Calculated properties

Calculations on tetragonal Ba2O9Sn3Sr (space group #123) with DFT-PBEsol yield a density ρ of 6.923 g cm⁻³, a mean NN distance of 2.213 Å, a lattice parameter a of 4.101 Å, a lattice parameter c of 12.30 Å and a mean bond length between the Sn site and its 6 nearest neighbours of 2.050 Å.